DFT results

the reaction Ti(N(CH3)2)2(Cp)* → Ti(N(CH3)2)2* + (Cp)* on Si-terminated C54-TiSi2(111)
functional: rev-vdW-DF2
remark: this method puts whole depositions too far uphill; the surface itself rearranges
ΔE_rxn (species adsorbed separately): 0.42 eV

hydrogenated amorphous silicon carbide (SiC:H) with 42% H (modelled as Si40C44H60), reaction Si-H + NH3 → Si-NH2 + H2 of one molecule with one Si-H bond, mean over 3 typical bonds
functional: PBE0-D3(BJ) on r2SCAN+rVV10 geometries
remark: the same calculation in r2SCAN+rVV10 missed its lab check on reaction energies; the glass is a bond-switching model
reaction energy E_rxn (w.r.t. the isolated molecule and bare glass, by-product outgassed, negative if downhill): 0.06 eV